Computed values

Within r2SCAN meta-GGA, an In substitutional on Y in yttrium disilicide in P6/mmm (1 in 8) is found to have a unit-cell edge length a of 4.084 Å, a c lattice constant of 4.021 Å, a doped-site bond distance d_avg, averaged over the 12 nearest neighbours of 3.105 Å and a volumetric strain based on volume per atom of 1.096 %.
Within r2SCAN meta-GGA, Mg6TiY in P4/mmm is found to have a unit-cell edge length a of 6.528 Å and a c lattice constant of 4.337 Å.
Cu3RuY4 in P4/mmm was studied in r2SCAN meta-GGA, where its unit-cell edge length a equals 3.437 Å, its c lattice constant equals 13.86 Å, its crystal density equals 6.563 g/cm³, its average nearest-neighbor distance ⟨d_NN⟩ equals 2.966 Å and its minimum nearest-neighbour distance equals 2.942 Å.
A Li substitutional on Ga (5-fold site) in Ga3In4Sr in P4/mmm (1 in 12) was studied in r2SCAN meta-GGA, where its unit-cell edge length a equals 4.864 Å, its c lattice constant equals 8.397 Å, its average distance from the dopant atom to the nearest neighboring atom equals 2.424 Å and its volumetric strain based on volume per atom equals -0.874 %.
Within r2SCAN meta-GGA, Ag2CuMg4 in R-3m is found to have a unit-cell edge length a of 4.578 Å and a c lattice constant of 21.98 Å.
Within r2SCAN meta-GGA, a Li substitutional on Pd (next to 8 Pd and 4 Ta) in Pd7Ta in C2/m (1 in 28) is found to have a unit-cell edge length a of 5.608 Å, a unit cell dimension b of 5.607 Å, a c lattice constant of 8.144 Å, a doped-site bond distance d_avg, averaged over the 12 nearest neighbours of 2.712 Å and a volumetric strain based on volume per atom of -0.402 %.
In substituting for Ir (site 3 of 3) in RuIr3 in C2/m (1 in 24) was studied in r2SCAN meta-GGA, where its unit-cell edge length a equals 5.431 Å, its unit cell dimension b equals 5.428 Å, its c lattice constant equals 8.157 Å, its doped-site bond distance d_avg, averaged over the 12 nearest neighbours equals 2.775 Å and its volumetric strain based on volume per atom equals 1.107 %.
Within r2SCAN meta-GGA, a Fe substitutional on Sn (next to 5 As and 1 S) in As3SSn4 in Cmmm (1 in 16) is found to have a unit-cell edge length a of 8.076 Å, a unit cell dimension b of 11.49 Å, a c lattice constant of 4.035 Å, a doped-site bond distance d_avg, averaged over the 6 nearest neighbours of 2.632 Å and a volumetric strain based on volume per atom of -1.856 %.
Ge substituting for Sn in Ta2SnO6 in C2/c (1 in 4) was studied in HSE06 hybrid DFT, where its unit-cell edge length a equals 17.17 Å, its unit cell dimension b equals 4.866 Å, its c lattice constant equals 5.563 Å and its volumetric strain based on volume per atom equals -0.638 %.
In substituting for Pb (site 2 of 2) in LiIrPb2O6 in R3 (1 in 8) was studied in r2SCAN meta-GGA, where its unit-cell edge length a equals 5.556 Å, its c lattice constant equals 13.91 Å, its doped-site bond distance d_avg, averaged over the 6 nearest neighbours equals 2.239 Å and its volumetric strain based on volume per atom equals -1.335 %.
An In substitutional on Si (next to 4 Hf and 5 Pd) in HfPdSi in P21/m (1 in 12) was studied in r2SCAN meta-GGA, where its unit-cell edge length a equals 6.611 Å, its unit cell dimension b equals 3.917 Å, its c lattice constant equals 11.35 Å, its doped-site bond distance d_avg, averaged over the 9 nearest neighbours equals 2.745 Å and its volumetric strain based on volume per atom equals 1.750 %.
A sheet of MgV2O2F8 was studied in r2SCAN meta-GGA, where its unit-cell edge length a equals 6.420 Å, its unit cell dimension b equals 8.498 Å and its z_max − z_min of the atomic positions equals 6.041 Å.
A (110) surface slab of C5Nb4V (about 9 Å thick ({321} on the underlying cubic axes)) was studied in DFT (PBEsol), where its unit-cell edge length a equals 5.383 Å, its unit cell dimension b equals 6.949 Å, its average nearest-neighbor distance ⟨d_NN⟩ equals 2.061 Å and its z_max − z_min of the atomic positions equals 7.907 Å.
Within r2SCAN meta-GGA, Ga7NAs6 in I-4m2 is found to have a unit-cell edge length a of 3.904 Å and a c lattice constant of 38.23 Å.
Within r2SCAN meta-GGA, a Ge substitutional on B in BClCuH4O4 in P4/n (1 in 4) is found to have a unit-cell edge length a of 6.316 Å, a c lattice constant of 5.619 Å, a doped-site bond distance d_avg, averaged over the 4 nearest neighbours of 1.751 Å and a volumetric strain based on volume per atom of 5.151 %.
Within r2SCAN meta-GGA, Al substituting for Si in La2RhSi3 in P6/mmm (1 in 12) is found to have a unit-cell edge length a of 8.345 Å, a c lattice constant of 4.360 Å, a doped-site bond distance d_avg, averaged over the 3 nearest neighbours of 2.449 Å and a volumetric strain based on volume per atom of 0.897 %.